Compound; System; Method; Remark; Result
α-cristobalite SiO2 (101) with silanol number α_OH = 4.9 nm⁻² (single silanols); "C atom (in C12H30HfN3; bonded to 3 H and C; one of 6 alike) of the adsorbed product of the step O-H* + Hf(NEt2)4 → O-Hf(NEt2)3* + HNEt2, at a coverage of 0.61/nm²"; PBEsol ΔSCF on r²SCAN+rVV10 geometries; "its lab check passed, but had no case like this; the product may have lower forms"; C 1s XPS peak position on a binding-energy scale zeroed at the adsorbate-free surface's vacuum level and calibrated with one measured line 289.79 eV
gaseous di-sec-butylamine (HNsBu2); "C atom (bonded to 3 H and C; the 2nd highest in binding energy of 3 such), molecule in isolation"; HSE06 ΔSCF on r²SCAN+rVV10 geometries; -; "C 1s binding energy (referenced to the vacuum level, calibrated to one measured line) 290.12 eV; C 1s chemical shift referenced to the carbon atom bonded to 4 H in the free CH4 molecule -0.72 eV"
TiN(111), with a full layer of O in the places of the next N, and H on one O in three; "C atom (in C4H8O; bonded to 2 H and 2 C; one of 2 alike) of reacted butanal (turned into C4H9O2 (with OH from the slab, on Ti)), coverage 1.08 per nm²"; r²SCAN ΔSCF on r²SCAN+rVV10 geometries; "its lab check passed, but had no case like this; an idealized termination; other products may be lower; the hole is probably overscreened in this small cell"; Fermi-referenced C 1s XPS binding energy calibrated to a single measured peak 285.03 eV
Si0.5Ge0.5(100), with OH on each dimer's Si and H on its Ge, on alternate sides of the row; "C atom (in C2H4O2; bonded to 3 H and C) of reacted acetic acid (inserted into a surface Ge-Si bond), coverage 0.82 per nm²"; r²SCAN ΔSCF on r²SCAN+rVV10 geometries; "one random arrangement of the alloy; other products may be lower"; C 1s XPS peak position on a binding-energy scale zeroed at the adsorbate-free surface's vacuum level and calibrated with one measured line 289.39 eV
amorphous HfO2 with 6.7 OH per nm²; "C atom (bonded to 3 H and N; one of 6 alike) of intact adsorbed ZrCp(NMe2)3, coverage 0.84 per nm²"; HSE06 ΔSCF on r²SCAN+rVV10 geometries; "its lab check passed, but had no case like this; one small patch, and a learned potential made the glass; a bond of the surface opens"; C 1s XPS peak position on a binding-energy scale zeroed at the adsorbate-free surface's vacuum level and calibrated with one measured line 290.07 eV
monoclinic HfO2(010) slab contacted on both sides by TiN(001), with a surplus of 3.7 O atoms nm⁻²; "added C atom (bonded to 1 Ti at 1.88 Å and 3 Hf at 2.22 to 2.38 Å; 2.2 Å into the monoclinic HfO2(010) from the electrode's outer plane) at C on O's site (2.2 Å into the monoclinic HfO2(010) from the electrode's outer plane) in a stack"; PBEsol ΔSCF on r²SCAN geometries; "atoms' shifts narrowly missed their lab check; one small model of the interface; the oxide's binding energies are probably too high"; XPS binding energy of C 1s with respect to the Fermi level, calibrated to a single experimental line 281.37 eV
H–Si(100)(2×1) with one Si–H bond per dimer atom; "C atom (in C10H24MoN3; bonded to 3 H and N; one of 2 alike) of the adsorbed product of the step Si-H* + Mo(NtBu)2(NMe2)2 → Si-Mo(NtBu)2(NMe2)* + HNMe2, at a coverage of 0.85/nm²"; PBEsol ΔSCF on r²SCAN+rVV10 geometries; "its lab check passed, but had no case like this; the product may have lower forms"; C 1s XPS peak position on a binding-energy scale zeroed at the adsorbate-free surface's vacuum level and calibrated with one measured line 290.60 eV
amorphous Al2O3 with 7.2 F per nm²; "C atom (bonded to O and Co; C-O 1.18 Å, C-Co 1.67 Å) of intact adsorbed CoCp(CO)2, coverage 0.90 per nm²"; r²SCAN ΔSCF on r²SCAN+rVV10 geometries; "its lab check passed, but had no case like this; one small patch, and a learned potential made the glass; the surface is metastable, as it has a lower form; a bond of the surface opens"; C 1s XPS peak position on a binding-energy scale zeroed at the adsorbate-free surface's vacuum level and calibrated with one measured line 293.48 eV
bare Ru(0001); "C atom (in C12H10Mo; bonded to H and 2 C, and to 2 Ru of the surface) of reacted Mo(C6H6)2 (split into C12H10Mo (on Ru) and 2 × H (on Ru)), coverage 0.99 per nm²"; PBEsol ΔSCF on r²SCAN+rVV10 geometries; "its lab check passed, but had no case like this; other products may be lower"; Fermi-referenced C 1s XPS binding energy calibrated to a single measured peak 284.87 eV
adsorbate-free Mo (110) facet; "C atom (in C5H5; bonded to H and 2 C, and to 2 Mo of the surface; one of 4 alike) of the adsorbed product of the step RuCp2 → Ru(C5H5)* + C5H5*, at a coverage of 0.89/nm²"; r²SCAN ΔSCF on r²SCAN+rVV10 geometries; "its lab check passed, but had no case like this; the product may have lower forms"; Fermi-referenced C 1s XPS binding energy calibrated to a single measured peak 284.24 eV
gaseous vinyltrimethylsilane (SiMe3(vinyl)); "C atom (bonded to 3 H and Si; one of 3 alike), molecule in isolation"; RPBE ΔSCF on r²SCAN+rVV10 geometries; -; "C 1s binding energy (referenced to the vacuum level, calibrated to one measured line) 289.71 eV; C 1s chemical shift referenced to the carbon atom bonded to 4 H in the free CH4 molecule -1.13 eV"
clean RuAl(110); "C atom (bonded to 2 H, C and Al, and to Ru of the surface; C-C 1.53 Å, C-Al 2.01 Å, C-surface Ru 2.52 Å) of intact adsorbed AlEt3, at a coverage of 1.00/nm²"; RPBE ΔSCF on r²SCAN+rVV10 geometries; its lab check passed, but had no case like this; Fermi-referenced C 1s XPS binding energy calibrated to a single measured peak 283.46 eV
β-Si3N4 (0001) with surface densities of 6.0 nm⁻² for NH2 and 6.0 nm⁻² for NH; "C atom (in CH5InN; bonded to 3 H and In) of the adsorbed product of the step N-InMe2* + NH3 → N-InMe(NH2)* + CH4 (earlier: InMe3 binds at N-H and loses Me as CH4), at a coverage of 0.67/nm²"; r²SCAN ΔSCF on r²SCAN+rVV10 geometries; "its lab check passed, but had no case like this; the product may have lower forms"; C 1s XPS peak position on a binding-energy scale zeroed at the adsorbate-free surface's vacuum level and calibrated with one measured line 287.74 eV
adsorbate-free Ir (111) facet; "C atom (in C5H5; bonded to H and 2 C, and to Ir of the surface; C-C 1.49 Å, C-surface Ir 2.11 Å) of the adsorbed product of the step RuCp2 → Ru(C5H5)* + C5H5*, at a coverage of 0.98/nm²"; r²SCAN ΔSCF on r²SCAN+rVV10 geometries; "its lab check passed, but had no case like this; the product may have lower forms"; Fermi-referenced C 1s XPS binding energy calibrated to a single measured peak 283.91 eV
clean amorphous InGaZnO4 surface; "C atom (bonded to O and Mo; one of 6 alike) of intact adsorbed Mo(CO)6, at a coverage of 0.86/nm²"; r²SCAN ΔSCF on r²SCAN+rVV10 geometries; "its lab check passed, but had no case like this; one small patch, and a learned potential made the glass"; C 1s XPS peak position on a binding-energy scale zeroed at the adsorbate-free surface's vacuum level and calibrated with one measured line 293.22 eV
adsorbate-free Co (0001) facet; "C atom (in C4H9S; bonded to 2 H and 2 C; one of 2 alike) of reacted BuSH (split into C4H9S (on Co) and H (on Co)), at a coverage of 1.19/nm²"; r²SCAN ΔSCF on r²SCAN+rVV10 geometries; "its lab check passed, but had no case like this; other products may be lower; the hole is probably overscreened in this small cell"; Fermi-referenced C 1s XPS binding energy calibrated to a single measured peak 284.65 eV